Calculations on a neutral palladium antisite on the scandium site (Pd_Sc) (next to 8 Pd and 6 Sc) in Sc₄IrPd₃ (P4/mmm, tetragonal) (32-atom cell, chemical potentials of the pure elements) with HSE06 (remark: doubtful: it includes the strain energy of another functional's geometry) yield a formation enthalpy of 0.43 eV.
With SevenNet-0 (machine-learned potential), we obtain for the (100) face of In₃PAs₂ (Imm2, orthorhombic) (4.3 Å thick) a surface energy σ of 0.39 J/m2.
With r2SCAN, we obtain for the (001) surface of CaPtGe (P213) (6.4 Å film) an electron work function of 3.84 eV.
With PBEsol, we obtain for a neutral Pd-on-Ni antisite in a sheet of TaPdNiTe3 (36-atom cell) (remark: doubtful) a density of states within about 0.4 eV of the Fermi energy of 0.460 states/eV per atom.
Calculations on MnPtF₆ (R3̄, rhombohedral) with r2SCAN (remark: not the ground state) yield a net magnetic moment μ of 0.62 Bohr magnetons per atom.
Calculations on the (100) face of SrLa₄Te₅ (I4/mmm, tetragonal) (4.5 Å thick) with HSE06 yield an electron work function of 2.61 eV.
With PET-OMAD-S (machine-learned potential), we obtain for substitutional germanium on the sulfur site (Ge_S) in 2H-tantalum disulfide (substituted fraction x = 1/16) (remark: doubtful: it includes the strain energy of another functional's geometry) a substitution energy E_sub of 2.75 eV.
Calculations on Al2Se5 (Cc) with rev-vdW-DF2 yield an average volume per atom of 24.9 Å3/atom.
Calculations on In3AlP2Sb2 (P1) with r2SCAN yield an a-axis lattice constant of 4.321 Å, a unit cell dimension b of 8.298 Å and a cell length c of 13.47 Å.
Calculations on a free-standing 2D crystal of Bi₂Sb₂S₃Te₃ (Pm, monoclinic) (2 monolayers) with HSEsol+SOC (remark: doubtful: the gap is so narrow that the bands may be inverted) yield a hole effective mass (harmonic mean over directions) of 0.801 mₑ.
Calculations on the (100) surface of Ir3Co (Imm2) (8.1 Å film) with vdW-DF-C09 yield an electron work function of 4.53 eV.
Calculations on a neutral Zn-on-Bi antisite in Pd6ZnBi (P4/mmm) (32-atom cell) with r²SCAN+SOC yield a density of states within about 0.4 eV of the Fermi energy of 0.750 states/eV per atom.
With HSE06, we obtain for a neutral yttrium antisite on the zirconium site (Y_Zr) in YZr₂Cu₉ (R3̄m, rhombohedral) (36-atom supercell) a density of states within about 0.4 eV of the Fermi energy of 0.526 states/eV per atom.
Calculations on a neutral tellurium interstitial (Teᵢ) in Cd₄SSe₂Te (Amm2, orthorhombic) (32-atom supercell) with TM yield a calculated HOMO-LUMO gap of 0.022 eV.
Calculations on the (001) face of RhGa₄ (P4̄2₁c, tetragonal) (9.7 Å thick) with OFR2 (remark: doubtful: it includes the strain energy of another functional's geometry) yield a surface energy σ of 1.13 J/m2.
Calculations on a neutral arsenic antisite on the boron site (As_B) (site 2 of 2) in Ga₄B₂As₅Sb (P3m1, trigonal) (36-atom cell, chemical potentials of the pure elements) with LDA (remark: doubtful: it includes the strain energy of another functional's geometry) yield a formation enthalpy of -0.80 eV.
Calculations on Cr2Ag2SbS6 (C2/m) with LDA (remark: doubtful: it includes the strain energy of another functional's geometry) yield an E_f of -0.38 eV per atom.
Calculations on LaRh₂SbAs (P4/nmm, tetragonal) with vdW-DF-C09 (remark: doubtful: it includes the strain energy of another functional's geometry) yield an E_f of -0.87 eV per atom.
Calculations on the (010) surface of SrCaZnP2 (Cmc21) (8.0 Å film) with LDA yield an EA of 2.22 eV.
With rVV10, we obtain for FeCuO (P4/nmm, tetragonal) (remark: not the ground state) a minimum optical phonon frequency ω_min at the Γ point (imaginary modes negative) of -163.4 cm^-1.
Calculations on substitutional hafnium on the cobalt site (Hf_Co) in C15 TiCo₂ (Fd3̄m, cubic) (substituted fraction x = 1/16) with PET-OMat-S (machine-learned potential) yield a substitution energy E_sub of 0.97 eV.
With AK13, we obtain for a neutral zinc antisite on the nickel site (Zn_Ni) (site 1 of 2) in Ni₄ZnO₅ (C2/m, monoclinic) (30-atom supercell) (remark: not the ground state) a total magnetic moment per cell of 22 μB and a maximum spin magnetic moment on a single atom of 1.678 μB.
With PBEsol, we obtain for a neutral titanium monovacancy (V_Ti) in Ti₂Rh₉Zn (P4/mmm, tetragonal) (48-atom cell, chemical potentials of the pure elements) a formation enthalpy of 4.97 eV.
Calculations on Y₂NiAl₈ (P4/mmm, tetragonal) with BEEF-vdW yield a density of states within about 0.4 eV of the Fermi energy of 0.316 states/eV per atom.
Calculations on the (100) face of Au₅Cu₂ (C2/c, monoclinic) (12.6 Å thick) with r2SCAN yield a nearest-neighbor distance averaged over all atoms of 2.714 Å, a slab thickness between the outermost nuclei of 11.58 Å and a minimum interatomic distance of 2.691 Å.
With HSE06, we obtain for a neutral titanium monovacancy (V_Ti) in TiAgCu₄ (F4̄3m, cubic) (24-atom supercell) a density of states within about 0.4 eV of the Fermi energy of 0.421 states/eV per atom.
With r²SCAN+SOC, we obtain for the (100) face of SrCd₂Ge₂ (I4/mmm, tetragonal) (8.9 Å thick) an electron work function of 3.39 eV.
Calculations on substitutional platinum on the yttrium site (Pt_Y) in AlB2-type yttrium diboride (substituted fraction x = 1/18) with TM (remark: doubtful: it includes the strain energy of another functional's geometry) yield a substitution energy E_sub of 1.97 eV.
Calculations on a neutral mercury antisite on the selenium site (Hg_Se) (next to 4 Hg) in CdHg₅Se₂Te₄ (Cm, monoclinic) (36-atom supercell) with HSE06 yield a calculated largest gap near E_F of 0.553 eV and a calculated HOMO-LUMO gap of 0.000 eV.
With vdW-DF3-opt1, we obtain for IrGe₄ (Ccce, orthorhombic) a density of states within about 0.2 eV of the Fermi energy of 0.302 states/eV per atom.
Calculations on substitutional magnesium on the manganese site (Mg_Mn) in CaMnF₅ (C2/c, monoclinic) (substituted fraction x = 1/4) with vdW-DF-cx (remark: not the ground state) yield a calculated largest gap near E_F of 0.780 eV and a calculated HOMO-LUMO gap of 0.266 eV.
Calculations on a neutral O vacancy (site 1 of 3) in FeTeO3F (P21/c) (48-atom cell, from the pure elements) with r2SCAN (remark: not the ground state) yield a formation enthalpy of 3.33 eV.